Simulation summary

CuAg2C3N3Se3 (Cm); DFT (r2SCAN); εs: 6.4
SrPdF₆ (strontium palladium fluoride) (R3̄m); PET-MAD-S 1.6+D3(BJ) (machine-learned potential); bulk modulus: 68 GPa
V₂W₃N₅ (vanadium tungsten nitride) (P6̄m2); DFT-PBEsol; lowest ω_opt(Γ) (< 0 if imaginary): 79.47 1/cm; basal-plane resistivity due to electron-phonon scattering at 300 K: 18.16 micro-ohm cm; c-axis electron-phonon resistivity at 300 K: 22.38 micro-ohm cm; λep: 0.545; electronic MFP λe (T = 300 K): 5.189 nm
thallium(I) hexafluorophosphate (R3̄); DFT-PBEsol; formation energy: -2.53 eV/atom
Ba-Ni-Ga compound BaNiGa (P6₃/mmc); HSE03; mean density of states in a window of roughly ±0.2 eV centred on EF: 0.841 states/eV per atom
Mg3SnSe4 (I-42m); r2SCAN+D3(BJ); V/N: 28.6 Å³ per atom
SrHfNbVO8 (Cm); hybrid DFT (HSE06); Γ-point frequency of the computational cell's topmost phonon branch: 988.1 1/cm; mixing energy relative to SrHfV₂O₈ and SrHfNb₂O₈ in the C2/m structure: 5.745 meV/atom
Na₂YBiTe₄ (sodium yttrium bismuth telluride) (P2/m); r2SCAN+D3(BJ)-ATM; formation energy: -1.12 eV/atom
AsBa₄BiMg₂Sb₂ (Pm); DFT-PBEsol; formation energy: -0.90 eV/atom
Sc-Nb-Mo-Ga compound ScNbMoGa (P4mm); DFT-PBEsol; mean density of states in a window of roughly ±0.2 eV centred on EF: 0.690 states/eV per atom; ⟨vF⟩: 3.114 10⁵ m/s; Voigt–Reuss–Hill shear modulus: 54.71 GPa; Hill-averaged Young's modulus: 144.3 GPa; single-crystal elastic constant C11: 221.6 GPa; single-crystal elastic constant C12: 119.2 GPa
ClCsF₆ (R3̄), biaxially strained by +0.8% in the (0001) plane; DFT (r2SCAN); a-axis length: 7.841 Å; unit-cell edge length c: 7.863 Å; density: 3.360 g/cm3; average distance from each atom to its closest neighbor: 1.967 Å; min. Cl–1NN distance: 1.797 Å; distance from Cl to its farthest first-shell neighbor: 1.797 Å
Sr-Zn-Hg-Al compound Sr₂ZnHg₃Al₄ (Amm2); PET-OMAD-S (machine-learned potential); bulk modulus: 58 GPa
V-Zn compound V₃Zn (P4/mmm), lattice parameters set to V₃Al values; DFT (r2SCAN); calculated bandgap energy: 0.00 eV
Pt₆AuSb (platinum gold antimonide) (Fm3̄m); r2SCAN+D3(BJ); V/N: 15.9 Å³ per atom
L10 NiPt (P4/mmm); PET-OMat-S (machine-learned potential); lowest ω_opt(Γ) (< 0 if imaginary): 173.1 1/cm
Mg-Nb-Os-Ga compound MgNbOsGa (F4̄3m); DFT-PBEsol; formation energy: -0.20 eV/atom